r²SCAN run on K₃NaMg₂F₉ (space group P3̄m1) finished: calculated Eg (insulating spin channel) = 8.34 eV
r2SCAN+U run on Ba₃Ni₂NpO₉ (space group P3̄m1) finished: calculated Eg (insulating spin channel) = 2.54 eV